DFT results

When a (110) slab of trirutile V2WO6 (outermost layer 3 O, subsurface V4W2O6) is calculated with r2SCAN+U, the surface formation energy is 1.02 J m-2. When V_P in CuAl3P2Se2 [P-4m2, No. 115] is calculated with DD-RSH-CAM (remark: further charges may be stable), the transition level (+/-) above Ev is 1.32 eV and the transition level (+/-) below Ec is 1.08 eV. We ran HSE on a nearest-neighbor H_i–H_i pair in 2H-molybdenum(IV) sulfide and found that its total magnetic moment in charge state 0 is 0 Bohr magnetons. When V_H in C3H4BN2Cl3 [P-1, No. 2] (Wyck. 2i, x/a = 0.45, y/b = 0.73, z/c = 0.86) is calculated with r2SCAN+rVV10 with HSE06 band edges (remark: further charges may be stable), the no-phonon line energy for electron trapping by the defect in charge state 0 is 3.00 eV, the dFC (electron capture, initial charge state 0) is 0.78 eV, the avg. phonon energy (e⁻ capture at q = 0) is 109 meV, the classical electron capture barrier ΔEb (initial charge 0) is 1.59 eV, the luminescence peak if a centre of charge 0 captures an electron radiatively is 2.22 eV and the full width at half maximum of the emission band at 300 K for electron capture at charge 0 is 0.70 eV.